DFT results

1. Bi$_2$CuPdO$_6$ (P2$_1$/c): r2SCAN+U size of the Cu NMR quadrupolar coupling C$_Q$ 81.9 MHz, highest nuclear quadrupole resonance frequency of copper 41.1 MHz
2. RbKCd2Cl6 (Cmcm): r2SCAN+rVV10 size of the K NMR quadrupolar coupling C$_Q$ 2.01 MHz, highest nuclear quadrupole resonance frequency of potassium 1.01 MHz, principal EFG component V$_{zz}$ at the Cd site -11.3 ×10²¹ V/m², EFG asymmetry (Cd) 0.99